Computed values

With DFT-PBEsol, we obtain for BaSrSn2N4 (P222_1, No. 17) (m/n superlattice, m = 2, n = 2) a mean atomic volume of 17 Å³/atom.